Simulation summary

Task: estimate the r²SCAN+rVV10 result for the reaction Ge-O-H* + InMe3 → Ge-O-InMe2* + CH4 (next cycle's ligand exchange; following O-H* + GeCl4 → O-GeCl3* + HCl and then O-GeCl3* + H2O → O-GeCl2(OH)* + HCl and then O-GeCl2(OH)* + H2O → O-GeCl(OH)2* + HCl and then O-GeCl(OH)2* + H2O → O-Ge(OH)3* + HCl; the grafted Ge is bonded to one O of the surface) on α-cristobalite SiO2(101) with 4.9 single silanols per nm² (1.63 nm² cell) (remark: charges from the smooth valence density).
Answer: net Bader charge of the reacting O at the TS -1.29 e, net Bader charge of the reacting H at the TS 0.54 e, net Bader charge of the reacting In at the TS 1.34 e and net Bader charge of the reacting C at the TS -0.39 e

Q: What does r²SCAN+rVV10 give for the reaction O-H* + O-Sn(NMe2)3* → (O)2Sn(NMe2)2* + HNMe2 (later ligand exchange; following O-H* + Sn(NMe2)4 → O-Sn(NMe2)3* + HNMe2; the grafted Sn is bonded to two O of the surface) on m-HfO2(-111) surface with mixed hydroxylation, 2.3 bridging and 2.3 terminal OH per nm² (in-plane supercell area 1.31 nm²)?
A: The Bader charge on the reacting O atom in the transition state is -1.32 e, the Bader charge on the reacting H atom in the transition state is 0.57 e, the Bader charge on the reacting Sn atom in the transition state is 2.11 e and the Bader charge on the reacting N atom in the transition state is -1.14 e.